Calculated properties

| formula | case | theory | remark | result |
|---|---|---|---|---|
| 3-layer stack of InSe in AbbA CaaC AbbA stacking | stacking listed bottom to top, anions in uppercase | LDA | not checked against measurements | a (constrained to the monolayer lattice constant aML) 3.951 Å; electrostatic potential jump from the vacuum below to the vacuum above 0.0 mV; out-of-plane 2D polarization (positive upward) 0.000 pC/m |
| 180°-twisted (antiparallel) HfSe2 bilayer whose stacking slides from AbC AcB to AbC BaC | biaxial strain ε = -2%, site order: bottom to top, uppercase = anion | LDA | not checked against measurements | lattice parameter fixed to that of the isolated monolayer at the same strain 3.601 Å; 2D elastic stiffness constant C11 of the monolayer 64.4 N/m; 2D elastic stiffness constant C12 of the monolayer 3.7 N/m |
| α-In2Se3 bilayer with inward-facing fourfold-coordinated sides along the AcBbA BcCaB → AcBbA CaAbC sliding path | layers pressed together at 1 GPa, registry given from bottom to top, anions as capital letters | rev-vdW-DF2 | not checked against measurements; a layer's own planes slip at some shifts, so it may keep its form only by symmetry | a (constrained to the monolayer lattice constant aML) 4.057 Å; change in the vacuum-to-vacuum electric potential difference, top minus bottom 28.7 mV; switchable out-of-plane polarization P_2D (half the absolute change in dipole per area) 0.127 pC/m |
| 180°-twisted (antiparallel) ZrSe2 bilayer whose stacking slides from AbC AcB to AbC BaC | biaxial strain ε = +4%, site order: bottom to top, uppercase = anion | optB86b-vdW | not checked against measurements | lattice parameter fixed to that of the isolated monolayer at the same strain 3.914 Å; change in the vacuum-to-vacuum electric potential difference, top minus bottom -94.6 mV; switchable out-of-plane polarization P_2D (half the absolute change in dipole per area) 0.419 pC/m; 2D elastic stiffness constant C11 of the monolayer 52.7 N/m; 2D elastic stiffness constant C12 of the monolayer 5.8 N/m |
| 6-layer MoSe2 nanosheet in an AbA-BcB-CaC-AbA-BcB-CaC arrangement | stacking listed bottom to top, anions in uppercase | rev-vdW-DF2 | not checked against measurements | a (constrained to the monolayer lattice constant aML) 3.294 Å; interlayer binding energy Eb per interface 22.61 meV/Å²; electrostatic potential jump from the vacuum below to the vacuum above -274.1 mV; out-of-plane 2D polarization (positive upward) -2.427 pC/m |
| parallel BN bilayer along the Ab Bc → Ab Ca sliding path | layers pressed together at 4 GPa, registry given from bottom to top, anions as capital letters | optB86b-vdW | not checked against measurements | a (constrained to the monolayer lattice constant aML) 2.510 Å; change in the vacuum-to-vacuum electric potential difference, top minus bottom -499.5 mV; switchable out-of-plane polarization P_2D (half the absolute change in dipole per area) 2.211 pC/m; 2D elastic stiffness constant C11 of the monolayer 289.3 N/m; 2D elastic stiffness constant C12 of the monolayer 63.8 N/m |
| antiparallel bilayer of PtS2 on H-MoTe2 sliding from AbA BaC to AbA CbA stacking | stacking notation starts at the bottom, capitals mark anions, common in-plane lattice imposed on the layers | r2SCAN+rVV10 | not checked against measurements | lattice constant 3.532 Å; biaxial strain of the H-MoTe2 layer -0.13 %; biaxial strain in the PtS2 layer 0.12 %; change in the vacuum-to-vacuum electric potential difference, top minus bottom -47.8 mV; switchable out-of-plane polarization P_2D (half the absolute change in dipole per area) 0.212 pC/m; interlayer adhesion energy in AbA BaC stacking 20.65 meV/Å² |
| R-type 2L-WS2 in a sliding-induced stacking transition from AbA BcB to AbA CaC | stacking listed bottom to top, anions in uppercase | optB86b-vdW | not checked against measurements | a (constrained to the monolayer lattice constant aML) 3.168 Å; change in the vacuum-to-vacuum electric potential difference, top minus bottom 114.4 mV; switchable out-of-plane polarization P_2D (half the absolute change in dipole per area) 0.506 pC/m; 2D elastic stiffness constant C11 of the monolayer 151.2 N/m; 2D elastic stiffness constant C12 of the monolayer 31.5 N/m |
| bilayer of MoSSe (Se-Mo-S from the bottom) on WSe2 sliding from AbA BaB to AbA CbC stacking | stacking notation starts at the bottom, capitals mark anions, common in-plane lattice imposed on the layers | optB86b-vdW | not checked against measurements | lattice constant 3.260 Å; change in the vacuum-to-vacuum electric potential difference, top minus bottom 9.9 mV; switchable out-of-plane polarization P_2D (half the absolute change in dipole per area) 0.044 pC/m |
| a parallel bilayer of SnS2 on HfS2 sliding from AbC AbC to AbC BcA stacking | sites lettered from the bottom, anions in capitals, strained to a common lattice | optB86b-vdW | not checked against measurements | lattice constant 3.640 Å; change in the vacuum-to-vacuum electric potential difference, top minus bottom -26.4 mV; switchable out-of-plane polarization P_2D (half the absolute change in dipole per area) 0.117 pC/m |
| 3-monolayer-thick MoS2 film stacked AbA/BcB/CbC from bottom to top | stacking listed bottom to top, anions in uppercase | r2SCAN+rVV10 | - | a (constrained to the monolayer lattice constant aML) 3.171 Å |
| WSe2/MoSe2/WSe2 trilayer with AbA BcB AbA stacking (bottom to top) | stacking notation starts at the bottom, capitals mark anions, common in-plane lattice imposed on the layers | r2SCAN+rVV10 | not checked against measurements | lattice constant 3.303 Å; biaxial strain in the WSe2 layer -0.01 %; biaxial strain in the MoSe2 layer 0.02 %; interlayer binding energy Eb per interface 21.70 meV/Å²; electrostatic potential jump from the vacuum below to the vacuum above 0.0 mV; out-of-plane 2D polarization (positive upward) 0.000 pC/m |